Computed values

Task: estimate the LDA result for BiSbSTe2 (R3m).
Answer: formation energy -0.20 eV atom⁻¹